DFT-r2SCAN run on palladium gold germanide Pd5AuGe (space group P4/mmm) finished: mean Bader charge (Pd) = -0.09 e, mean Bader charge (Au) = -0.18 e, mean Bader charge (Ge) = 0.63 e
DFT-r2SCAN run on U-Ru-Pt compound U4RuPt (space group P1) finished: theoretical band gap = 0.00 eV
DFT-r2SCAN run on Sc2Ni17 (space group R-3m) finished: states at the Fermi level = 1.09 per eV per atom
r2SCAN+rVV10 run on thallium protactinium vanadium selenide Tl3PaV2Se6 (space group C2/m) finished: electron density of states mass = 0.95 m_e, effective density of conduction states at 300 K = 2.3e+19 per cm³, distance to the next conduction band of its spin = 0.26 eV, hole mass = 8.2 m_e, hole density of states mass = 8.9 m_e, effective density of valence states at 300 K = 6.7e+20 per cm³
r2SCAN+rVV10 run on Y3ZnTe2 (space group Immm) finished: mean interband ε2 from 800 to 2500 nm = 20
DFT-r2SCAN run on YOsB2 (space group Pnma) finished: interband ε2 (0.5 eV) = 60, interband ε2 (0.75 eV) = 26, interband ε2 (1 eV) = 16, interband ε2 (1.25 eV) = 16, interband ε2 (1.5 eV) = 21, interband ε2 (2 eV) = 19
r2SCAN+rVV10 run on C8H8INO4S (space group P-1) finished: mean Bader charge (C) = 0.20 e, mean Bader charge (H) = 0.22 e, mean Bader charge (O) = -1.32 e, mean Bader charge (N) = -1.45 e, mean Bader charge (S) = 3.22 e, mean Bader charge (I) = 0.16 e
r2SCAN+rVV10 run on barium copper arsenide BaCuAs (space group P2_13) finished: theoretical band gap = 0.96 eV
DFT-r2SCAN run on Sr2Pt3Sn (space group R-3m), 119Sn Mössbauer spectrum finished: isomer shift against CaSnO3 or SnO2 (Sn) = 1.58 mm/s, quadrupole splitting (Sn) = -0.25 mm/s, field gradient Vzz (Sn) = 3.00 ×10²¹ V/m², field gradient's asymmetry (Sn) = 0.00
DFT-r2SCAN run on cobalt uranium selenide CoUSe3 (space group Pnma) finished: site moments (Co) = 1.17 μB, site moments (U) = 1.97 μB
DFT-r2SCAN run on calcium scandium fluoride CaScF5 (space group C2/c) finished: quadrupole coupling size (Sc) = 23.3 MHz, highest NQR line (Sc) = 4.73 MHz
r2SCAN+rVV10 run on C6H2BrF3 (space group Pc) finished: electron mass (along b) = 4.0 m_e, electron mass (at 13° from [101]) = 7.6 m_e, electron mass (at 29° from [10−1]) = 14 m_e
r2SCAN+rVV10 run on C4H10N2O10Zn (space group C2/c) finished: distance to the next valence band = 0.00 eV
DFT-r2SCAN run on Pt2La3B2N3 (space group I4/mmm) finished: shear modulus = 83.8 GPa, Young's modulus = 215 GPa, Poisson ratio = 0.28, density = 9.44 g/cm³, hydrostatic bulk modulus = 167 GPa, universal anisotropy index = 0.48
DFT-r2SCAN run on Cu-Au-Al compound Cu5Au5Al2 (space group C2/m) finished: states at the Fermi level = 0.30 per eV per atom
r2SCAN + spin-orbit coupling run on LaCaBaSbO6 (space group P-1) finished: valence spin splitting = 0.00 meV, valence spin splitting coefficient α = 0.00 eV Å, conduction spin splitting = 0.00 meV, conduction spin splitting coefficient α = 0.00 eV Å
DFT-r2SCAN run on In-Ga-Sn compound In3Ga7Sn2 (space group P2/m) finished: width of hyperbolic range = 0.00 eV, mean interband ε2 from 800 to 2500 nm = 87
r2SCAN+rVV10 run on Pr-Bi compound PrBi (space group P4/mmm) finished: states at the Fermi level per eV per atom of its element (Pr 5d) = 0.37, states at the Fermi level per eV per atom of its element (Bi 6s) = 0.009, states at the Fermi level per eV per atom of its element (Bi 6p) = 0.13
r2SCAN+U run on rubidium copper cobalt fluoride Rb2CuCoF6 (space group Cmmm) finished: field gradient Vzz (Rb) = 1.06 ×10²¹ V/m², field gradient's asymmetry (Rb) = 0.18, quadrupole coupling size (Rb) = 3.43 MHz, highest NQR line (Rb) = 1.72 MHz, field gradient Vzz (Cu) = -20.5 ×10²¹ V/m², field gradient's asymmetry (Cu) = 0.71
DFT-r2SCAN run on Sc-Hf-Al compound Sc3HfAl8 (space group R3m) finished: field gradient Vzz (Hf) = 0.04 ×10²¹ V/m², field gradient's asymmetry (Hf) = 0.00, quadrupole coupling size (Hf) = 3.49 MHz, highest NQR line (Hf) = 0.747 MHz
r2SCAN+rVV10 run on PuK2Br4Cl2 (space group C2/m) finished: energy above hull = 13 meV/atom, cohesive energy = 3.52 eV/atom, density = 4.09 g/cm³, formation energy with spin-orbit coupling = -1.965 eV/atom
DFT-r2SCAN run on EuSbO2I (space group Cmcm) finished: electrons per atom (filled shells, Sb 5p) = 1.6, band centre from the valence band top (filled shells, Sb 5p) = -6.36 eV, electrons per atom (filled shells, O 2p) = 4.9, band centre from the valence band top (filled shells, O 2p) = -5.94 eV, electrons per atom (filled shells, I 5p) = 5.3, band centre from the valence band top (filled shells, I 5p) = -4.38 eV
r2SCAN+rVV10 run on magnesium gold gallium selenide Mg2AuGaSe4 (space group I-42m) finished: distance to the next valence band = 0.01 eV
DFT-r2SCAN run on SrMgS2O8 (space group R-3) finished: bulk over shear modulus = 1.54, longitudinal sound speed = 5.77 km/s, transverse sound speed = 3.40 km/s, mean sound speed = 3.77 km/s, Debye temperature = 494 K, minimum lattice thermal conductivity = 1.4 W/(m K)